LaScNi2Ga2 intermetallic (P-3m1, no. 164), (10-10) face, 3.7 Å thick | r2SCAN meta-GGA | work function: 4.37 eV
Ca2HgBr6 (C2/m), sheet, 3 layers | rVV10 | CBM effective mass: 0.42 mₑ
W2SeTe3 (Pmc2_1, no. 26), 2D sheet, 2-layer slab | TASK (remark: doubtful) | E_vac − E_CBM: 3.14 eV
calcium manganese iodide (Ca2MnI6), Mn-site Co in a sheet, substitution level 1/4 | HSE06 hybrid DFT | E_vac − E_CBM: 3.88 eV
Sb2Te5, neutral Sb on the Te site (4-fold site) in a sheet, antimony-rich, 35 atoms/cell | r2SCAN meta-GGA (remark: doubtful: it includes the strain energy of another functional's geometry) | defect formation energy: 0.56 eV
BaFeRhP2 (I-4m2), neutral Rh-on-Fe antisite, 25-atom cell | vdW-DF-cx | electronic density of states near the Fermi level (within about 0.4 eV): 0.537 states/eV per atom
Ta2Ru intermetallic (I4/mmm, no. 139), (001) face, 14.5 Å thick | DFT (PBEsol) | electronic density of states near the Fermi level (within about 0.2 eV): 1.164 states/eV per atom
CoNi3Al3 intermetallic (Imm2, no. 44) | BLYP | electronic density of states near the Fermi level (within about 0.2 eV): 0.872 states/eV per atom | degree of spin polarisation around E_F: -41.17 % | maximum local spin moment: 0.834 Bohr magnetons